r²SCAN+rVV10 run on NaSc₂Mg₂B₆ (P6̄m2, No. 187) finished: share of the equilibrium shape on its main form of face = 55 %, elongation of the equilibrium shape = 1, sphericity of the equilibrium shape = 0.77, formation energy of a 5 nm particle = -0.375 eV per atom